formula, symmetry, theory, volume [Å³/atom]
Cu3In2Bi, Amm2, PBEsol, 19